Within HSE06, La₂FeCrO₆ (space group P2₁/c) is found to have a computed bandgap energy of 3.19 eV.
Within r2SCAN+rVV10, BaSnBi (space group Cmcm) is found to have a Ba 5d projected DOS at the Fermi level (states/eV per Ba atom) of 0.20, a Sn 5s projected DOS at the Fermi level (states/eV per Sn atom) of 0.089, a Sn 5p projected DOS at the Fermi level (states/eV per Sn atom) of 0.34, a Bi 6s projected DOS at the Fermi level (states/eV per Bi atom) of 0.014 and a Bi 6p projected DOS at the Fermi level (states/eV per Bi atom) of 0.41.
V₆CoSn (space group Pm3̄) was studied in r2SCAN, where its net magnetization equals 0.00 μ_B/atom.
Ag₂ZnAlS₄ (space group I4̄) was studied in r2SCAN, where its ωp equals 1.83 eV, its square root of the mean-square Fermi velocity equals 1.85 ×10⁵ m/s, its bulk resistivity × electron mean free path equals 29.5 ×10⁻¹⁶ Ω m², its minimum plasma energy ħω_p equals 1.64 eV, its highest plasma frequency ωp in any direction equals 1.92 eV and its resistivity scaling figure of merit ρλ for the best axis equals 25.9 ×10⁻¹⁶ Ω m².
C5H8N2O2 (space group Pnma) was studied in r2SCAN+rVV10, where its average C Bader charge equals 0.39 e, its average H Bader charge equals 0.27 e, its average O Bader charge equals -1.28 e and its average N Bader charge equals -0.78 e.
V₅Cr₄Rh (space group P4/mmm) was studied in r2SCAN, where its absorption cross section per particle volume (C_abs/V) for a small sphere immersed in water, 400 to 700 nm equals 7.6 μm²/μm³ and its absorption cross section per particle volume (C_abs/V) for a small sphere immersed in water, 700 to 1350 nm equals 4.5 μm²/μm³.
LaRhTe (space group F4̄3m) was studied in r2SCAN+rVV10, where its E_hull equals 40 meV per atom, its cohesive energy per atom equals 5.45 eV per atom, its density equals 8.12 g/cc and its E_form (SOC) equals -1.253 eV per atom.
AgSnSi₂Te₆ (space group C2/c) was studied in r2SCAN+rVV10, where its g(EF) equals 0.43 per eV per atom.
Within r2SCAN+rVV10, AgTcO₄F (space group P1̄) is found to have an E_f of -1.21 eV per atom.
Mg₂Zn₃Al₂ (space group C2/m) was studied in r2SCAN, where its ρλ product along the least favorable axis equals 10.5 ×10⁻¹⁶ Ω m².
Within r2SCAN, Hf4ZnAlC2 (space group P-6m2) is found to have an absorption cross section per particle volume (C_abs/V) for a small sphere immersed in water, 400 to 700 nm of 18 μm²/μm³ and an absorption cross section per particle volume (C_abs/V) for a small sphere immersed in water, 700 to 1350 nm of 6.3 μm²/μm³.
Within r2SCAN, Ni₂ZrGe (space group Cmcm) is found to have a 3d-projected electron count per Ni site in the occupied bands of 8.8, a Ni 3d-band center vs. EF (occupied states) of -2.15 eV, a 4d-projected electron count per Zr site in the occupied bands of 3.1, a Zr 4d-band center vs. EF (occupied states) of -2.60 eV, a 4s-projected electron count per Ge site in the occupied bands of 1.4 and a Ge 4s-band center vs. EF (occupied states) of -9.66 eV.